[PBE] tetragonal Ca2Cu2In (P4/mbm): volume = 23 Å³ per atom
[r2SCAN] hexagonal Ca3La3AlBi2 (P-62m): volume = 34 Å³ per atom